Computed values

Formula; Theory; Remark; Result
Ba0.5Pb0.5Hf0.25Sn0.75O3/SrHf0.25Sn0.75O3 on Ba0.5Pb0.5Hf0.25Sn0.75O3(001); a dielectric-dependent hybrid + SOC; -; "band offset VBM(Ba₀.₅Pb₀.₅Hf₀.₂₅Sn₀.₇₅O₃) − VBM(SrHf₀.₂₅Sn₀.₇₅O₃) 0.547 eV; theoretical energy gap of Ba₀.₅Pb₀.₅Hf₀.₂₅Sn₀.₇₅O₃ 4.25 eV; theoretical energy gap of SrHf₀.₂₅Sn₀.₇₅O₃ 5.07 eV"
hexagonal titanium(101̄0) covered by β-Mo₂N(001); r²SCAN+rVV10; -; "work per unit area to separate the interface into two free surfaces 4.91 J m-2; shortest distance across the interface 1.99 Å; contact potential difference Φ(Mo₂N) − Φ(Ti) -0.214 eV"
ilmenite-type calcium metaplumbate; r²SCAN; -; "mass per unit volume 6.78 g/cc; E_coh 4.65 eV atom⁻¹"
cubic cadmium sulfide (110) covered by orthorhombic Y₃TaO₇(100); r²SCAN+rVV10; -; "work per unit area to separate the interface into two free surfaces 0.947 J m-2; shortest distance across the interface 2.21 Å; interface dipole -1.66 eV"
Pnma SrSnO3(001) on Imma MgB7(010); r²SCAN+rVV10; -; "work per unit area to separate the interface into two free surfaces 3.23 J m-2; shortest distance across the interface 1.45 Å; interface dipole -0.0200 eV"
tetragonal zinc fluoride (101) covered by cubic iron(110), fit 3; r²SCAN+rVV10; this method failed a lab check: work of separation; work per unit area to separate the interface into two free surfaces 1.27 J m-2
interface of Ga₀.₇₅Al₀.₂₅N with aluminum nitride, (0001) orientation, at the in-plane lattice constant of AlN; HSE06 + SOC; -; "band offset CBM(AlN) − CBM(Al₀.₂₅Ga₀.₇₅N) 1.14 eV; theoretical energy gap of Ga0.75Al0.25N 3.86 eV; theoretical energy gap of AlN 5.64 eV"
layered antiperovskite Na₄OI₂(001) covered by tetragonal magnesium fluoride (100); r²SCAN+rVV10; -; "work per unit area to separate the interface into two free surfaces 0.437 J m-2; shortest distance across the interface 2.28 Å; interface dipole 0.859 eV"
iridium(001) on top of orthorhombic perovskite-structured calcium stannate (001); r²SCAN+rVV10 with HSE06 band edges; -; electron injection barrier 0.940 eV
fluorite calcium fluoride (110)/cubic gadolinium oxide (110) stack; r²SCAN+rVV10 with HSE06 band edges; 4f levels left out; "band offset VBM(CaF₂) − VBM(Gd₂O₃) -3.03 eV; band offset CBM(CaF₂) − CBM(Gd₂O₃) 1.07 eV"
cubic lead selenide (111) covered by β-PbF₂(111), fit 2; r²SCAN+rVV10; -; "work per unit area to separate the interface into two free surfaces 0.382 J m-2; shortest distance across the interface 2.91 Å; interface dipole -0.304 eV"
monoclinic yttrium disilicate (010)/monoclinic indium germanate (010) stack, fit 2; r²SCAN+rVV10 with HSE06 band edges; -; "band offset VBM(Y₂Si₂O₇) − VBM(In₂Ge₂O₇) 0.315 eV; band offset CBM(Y₂Si₂O₇) − CBM(In₂Ge₂O₇) 3.06 eV"